DFT results

| Crystal | Space group | Case | Method | Result |
|---|---|---|---|---|
| NiO (nickel monoxide) | Fm-3m | bands: r2scan | DFT-r2SCAN | bandwidth W of the frontier d states 4.44 eV; maximum hopping amplitude t_max of the frontier d bands 0.364 eV; frontier d-level spread 1.49 eV |
| NiBa2Sb2 | Ibam | - | r2SCAN+rVV10 | total magnetic moment per atom 0.04 μB per atom |
| VNiAc2O6 | C2/m | - | DFT-r2SCAN | formation energy from the elements -2.99 eV per atom |
| TlLuSCl2 | Pnma | - | r2SCAN+rVV10 | calculated VBM–CBM gap 2.99 eV |